Computed values

Mn5Ga2Ge (I-4m2), (001) plane strained biaxially by -1%
functional: HSE
remark: not the ground state
net magnetization: 0.0 μB per atom

Cs2KVBr6 (Fm-3m), ferromagnetic configuration
functional: MS2
net magnetization: 0.2 μB per atom